Calculated properties

Q: What does hybrid DFT (HSE06) give for a palladium dopant on a zirconium site in m-O2Zr (charge -1, spin 1/2, about C1 symmetry, nucleus: O with 1 Pd at 1.97 Å and 2 Zr at 2.03 to 2.13 Å, 1.97 Å from the atom with the most spin)?
A: The net p spin on the atom (in its PAW sphere) is 0.013 electrons.

Q: What does hybrid DFT (HSE06) give for a fluorine dopant on an oxygen site neighboring a germanium dopant on an yttrium site in cubic O3Y2 (Ia-3) (charge -1, spin 1/2, on the Y site with 6 O at a mean 2.28 Å, about C1 symmetry, nucleus: O with 3 Y at 2.13 to 2.22 Å, 3.39 Å from the atom with the most spin)?
A: The net p spin on the atom (in its PAW sphere) is 0.008 electrons.

Task: estimate the hybrid DFT (HSE06) result for a boron dopant on a magnesium site neighboring a lithium dopant on a magnesium site in MgO (charge -1, spin 1/2, about Cs symmetry, nucleus: O with 1 B at 1.58 Å and 5 Mg at 2.08 to 2.36 Å, 1.58 Å from the atom with the most spin).
Answer: net p spin on the atom (in its PAW sphere) 0.018 electrons

Task: estimate the hybrid DFT (HSE06) result for Cd on Ga's site next to P on N's site in wurtzite GaN (P63mc) (charge 0, spin 1/2, about Cs symmetry, nucleus: N with 3 Ga at 1.90 to 1.92 Å and 1 Cd at 2.13 Å, 3.46 Å from the atom with the most spin, mean of 3 alike).
Answer: net p spin on the atom (in its PAW sphere) 0.050 electrons